formula; space group; case; method; remark; highest phonon wavenumber at q = 0 (without LO–TO splitting) [cm-1]
LaSi3; Pmmn; -; PBEsol; without LO-TO splitting; 333
BaAuZn2Si; I4mm, No. 107; -; PET-OMat-S (machine-learned potential); without LO-TO splitting; 237
L12 NbCo3; Pm-3m, No. 221; -; N12; without LO-TO splitting; 255
CaRuIrSi2; I-4m2, No. 119; -; MACE-MPA-0 (machine-learned potential); without LO-TO splitting; 369
cesium nitrate; Pmmn, No. 59; +1% (100) biaxial strain; r2SCAN; without LO-TO splitting; 1409
Cd3Zn2Se2Te3; Imm2, No. 44; -2% (010) biaxial strain; PBEsol; without LO-TO splitting; 204
MgCdPb2Sb4; I-4, No. 82; -; r2SCAN; without LO-TO splitting; 255
CaMgPH; R-3m, No. 166; +2% (11-20) biaxial strain; HSE06; without LO-TO splitting; 1148
ZnAu2Sn; Fm-3m, No. 225; -; HSE06; without LO-TO splitting; 96
CV2; P-3m1, No. 164; under uniaxial strain of -2.4% in the [11-20] direction; PET-MAD-S 1.6 (machine-learned potential); without LO-TO splitting; 718
Pd2AuIn3; P-3m1; -; HSE06; without LO-TO splitting; 140
Cs3PS3; R3m, No. 160; under uniaxial strain of +0.75% in the [1-100] direction; r2SCAN; without LO-TO splitting; 446
rhombohedral nickel carbide; -; +2% (10-10) biaxial strain; PET-OMAD-S (machine-learned potential); without LO-TO splitting; 707
InSbS3; Cmc21, No. 36; under uniaxial strain of -1.2% in the [010] direction; r²SCAN+D3(BJ); without LO-TO splitting; 319
CdLaAuGa; F-43m; -; HSE06; without LO-TO splitting; 148
Ti2Hf3CN4; P-6m2; -; r2SCAN; without LO-TO splitting; 626